First-principles data

Within DFT-PBEsol, wurtzite Al0.67Sc0.33N with B on 16.7% of the cation sites ((0001) film at -1% biaxial strain, one quasi-random Al24Sc16B8N48 cell, uniform polarization reversal through the layered hexagonal structure) is found to have a P$_{sp}$ (half the switching charge along c) of 105.7 μC/cm2. Within harmonic transition-state theory on r2SCAN+rVV10//rev-vdW-DF2, the reaction Sc(CH3NC(CH3)NCH2)(Me-amd)* → Sc(Me-amd)* + CH3NC(CH3)NCH2* on Al/Sc-terminated Al3Sc(111) (Me-amd: N,N'-dimethylacetamidinate) (remark: the same calculation in rev-vdW-DF2 missed its lab check on barriers) is found to have a log10 of the forward rate constant in s⁻¹ at 200 °C of 1.2, a log10 of the forward rate constant in s⁻¹ at 300 °C of 2.9, a log10 of the forward rate constant in s⁻¹ at 400 °C of 4.1 and a log10 of the reverse rate constant in s⁻¹ at 300 °C, per site at unit coverages of 6.4. Within PBEsol (partly with r2SCAN force constants) + T-matrix and Boltzmann transport, a sodium interstitial (Na$_\text{i}$) in zinc-blende AsGa (q = +1, defect density 1×10²⁰ cm⁻³, without phonon-carrier scattering) (remark: the same calculation in r2SCAN missed its lab check on dopants that give free carriers; the defect's scattering is probably a little low) is found to have an average phonon-defect relaxation rate 1/τ at 0.5 THz, force-constant change only of 0.012 ns⁻¹, an average phonon-defect relaxation rate 1/τ at 1 THz, force-constant change only of 0.28 ns⁻¹, an average phonon-defect relaxation rate 1/τ at 1.5 THz, force-constant change only of 3.0 ns⁻¹, an average phonon-defect relaxation rate 1/τ at 2 THz, force-constant change only of 28 ns⁻¹, an average phonon-defect relaxation rate 1/τ at 3 THz, force-constant change only of 67 ns⁻¹ and an average phonon-defect relaxation rate 1/τ at 4 THz, force-constant change only of 25 ns⁻¹. The reaction Si-H + H2O → Si-OH + H2 of one molecule with one Si-H bond in hydrogenated amorphous silicon carbon nitride (SiCN:H) with 39 at.% H (model composition Si$_{36}$N$_{22}$C$_{28}$H$_{54}$) (at one 1.49 Å bond picked as typical, with the attacked Si bonded to 1 H, 1 N and 2 C, and the leaving H to 1 Si, with the molecule beside it, before it reacts) was studied in r2SCAN+rVV10 (remark: the glass is a bond-switching model), where its internuclear distance r between the attacked silicon and the leaving hydrogen equals 1.49 Å, its distance from the molecule-derived O to the attacked Si site equals 5.80 Å, its distance d(O–H) between the molecule's O and the H being transferred equals 0.98 Å and its d(H_leaving–H_transferred) equals 6.46 Å.